First-principles data

Task: estimate the SCAN result for LiCa4B3N6 (Im-3m, cubic).
Answer: theoretical minimum direct band gap 3.484 eV

Q: What does revTPSS give for VNb2N3 (Cm, monoclinic)?
A: The electronic density of states near the Fermi level (within about 0.2 eV) is 0.147 states/eV per atom.

Task: estimate the DFT (r2SCAN) result for Zr3NiO (Cmcm, orthorhombic).
Answer: electronic density of states near the Fermi level (within about 0.2 eV) 0.658 states/eV per atom

Q: What does HSE12s give for Ba2Br5 (Ibam, orthorhombic) (-0.75% biaxial strain in the (001) plane)?
A: The theoretical bandgap energy is 0.00 eV.

Task: estimate the HSE12 result for Mg2PtO4 (Imma, orthorhombic).
Answer: theoretical bandgap energy 3.44 eV

Q: What does DFT (r2SCAN) give for VMnIn2 (F-43m, cubic)?
A: The lowest optical phonon frequency at Γ (imaginary shown as negative) is 104.0 cm-1.

Task: estimate the hybrid DFT (HSE06) result for BeCaSnSiP4 (I-4, tetragonal).
Answer: theoretical minimum direct band gap 1.898 eV

Task: estimate the mBEEF result for HgIn2Se2 (R-3m, rhombohedral).
Answer: cell volume per atom 35.4 Å3/atom

Task: estimate the DFT (LDA) result for AuAlS2 (Pccm, orthorhombic) (remark: doubtful: it relaxed to a cell whose proportions differ from the given one's by over 8%).
Answer: electron band mass 0.27 m_e

Task: estimate the LAK result for Cs2SrZnBi2 (P-4m2, tetragonal).
Answer: theoretical bandgap energy 0.27 eV

Q: What does PBEsol+SOC give for BaTiN2 (P4/nmm, tetragonal) (remark: doubtful)?
A: The electron band mass is 0.22 m_e.

Task: estimate the hybrid DFT (HSE06) result for spinel nickel germanate (at 8 GPa).
Answer: total magnetic moment per atom 0.57 Bohr magnetons per atom

Task: estimate the hybrid DFT (HSE06) result for Mg4SSeTe2 (P3m1, trigonal).
Answer: cell volume per atom 28.9 Å3/atom

Task: estimate the PBE0 result for In2Ga2NAs3 (Cm, monoclinic).
Answer: cell volume per atom 21.9 Å3/atom

Task: estimate the DFT (r2SCAN) result for CaLaPt4 (Immm, orthorhombic).
Answer: theoretical density 11.93 g/cm³, average nearest-neighbour interatomic distance 2.759 Å, a 4.360 Å, lattice constant b 7.655 Å, c lattice constant 8.005 Å and ⟨d⟩ from the Pt site to its 10 NNs 3.093 Å

Q: What does HSEsol give for Si7C (Amm2, orthorhombic) (+3.38% shear strain between [100] and [001])?
A: The E_strained − E_unstrained is 5.394 meV atom⁻¹ and the shear stress is 2.999 GPa.

Q: What does DFT (PBEsol) give for MgBe2F6 (P-31m, trigonal)?
A: The polycrystalline shear modulus in the Voigt-Reuss-Hill approximation is 64.76 GPa, the Young's modulus (Voigt–Reuss–Hill average) is 165.2 GPa, the elastic constant C11 is 233.4 GPa, the elastic constant C12 is 93.70 GPa and the elastic constant C13 is 67.29 GPa.

Task: estimate the DFT (LDA) result for Sn3TeSe5 (R3) (+0.75% biaxial strain in the (0001) plane).
Answer: cell volume per atom 25.7 Å3/atom

Task: estimate the PET-OMat-S (machine-learned potential) result for Pd10CoNi (I4/mmm, tetragonal).
Answer: elastic constant C44 78.48 GPa, Poisson's ratio (Voigt–Reuss–Hill average) 0.347, v_L (polycrystal) 4.563 km/s, polycrystalline shear wave velocity 2.210 km/s and Debye temperature Θ_D from the average sound velocity 302.4 K

Task: estimate the hybrid DFT (HSE06) result for PdAuNiSn (P3m1, trigonal).
Answer: lowest optical phonon frequency at Γ (imaginary shown as negative) 87.98 cm-1

Q: What does DFT (r2SCAN) give for TaTi3 (I4/mmm, tetragonal)?
A: The theoretical density is 7.680 g/cm³, the average nearest-neighbour interatomic distance is 2.887 Å, the a is 4.083 Å, the c lattice constant is 8.417 Å and the ⟨d⟩ from the Ti site to its 12 NNs is 2.917 Å.

Q: What does DFT (r2SCAN) give for TiSnPt2S7Te (Cm, monoclinic)?
A: The formation energy from the elements is -0.68 eV atom⁻¹.

Q: What does LC-ωPBE give for In4P3As (R3m, rhombohedral)?
A: The theoretical minimum direct band gap is 5.316 eV.

Task: estimate the LDA+U+SOC result for NaLiNi2O4 (P-1, triclinic).
Answer: total magnetic moment per atom 0.25 Bohr magnetons per atom

Q: What does hybrid DFT (HSE06) give for NbRh3Cd2 (P4/mmm, tetragonal)?
A: The polycrystalline shear modulus in the Voigt-Reuss-Hill approximation is 65.52 GPa, the Young's modulus (Voigt–Reuss–Hill average) is 173.8 GPa, the elastic constant C11 is 251.7 GPa, the elastic constant C12 is 165.1 GPa, the elastic constant C13 is 123.4 GPa and the elastic constant C33 is 200.8 GPa.

Q: What does r2SCAN+rVV10 give for BeZn3Te4 (R3m, rhombohedral)?
A: The formation energy from the elements is -0.49 eV atom⁻¹.

Task: estimate the DFT (r2SCAN) result for IrCuAl2 (P-6m2, hexagonal) (on the lattice of NiCuAl2).
Answer: c-axis resistivity scaling figure of merit (ρ_0λ) 6.743 10⁻¹⁶ Ω m²

Task: estimate the hybrid DFT (HSE06) result for RbSbTe2 (R3m, rhombohedral).
Answer: theoretical bandgap energy 1.06 eV

Q: What does optB88-vdW give for WTi2VC4 (R3m)?
A: The electronic density of states near the Fermi level (within about 0.2 eV) is 0.442 states/eV per atom.

Q: What does MS0 give for TaRu5 (P-62m, hexagonal)?
A: The electronic density of states near the Fermi level (within about 0.2 eV) is 1.002 states/eV per atom.

Task: estimate the HSE06+BSE result for La2AlInO6 (R-3).
Answer: real part of the complex refractive index at 589 nm with excitonic effects 2.144

Q: What does DFT (r2SCAN) give for Al2WMo (P4mm, tetragonal)?
A: The cell volume per atom is 15.3 Å3/atom.